LiNbO3-type ZnSnO3 [R3c] was studied in r2SCAN meta-GGA, where its bulk modulus equals 195 GPa. Within HSE06 hybrid DFT, magnesium polonide (MgPo) [P6₃mc, no. 186] is found to have a calculated band gap of 1.85 eV. Cu₄SiO₆ [I4̄2d, no. 122] was studied in r2SCAN+U, where its energy of formation equals -1.37 eV per atom. MgIn₃ [Cmce, no. 64] was studied in r2SCAN meta-GGA, where its density equals 6.10 g/cm³, its cohesive energy equals 2.28 eV/atom and its states at Fermi level equals 0.351 per eV per atom.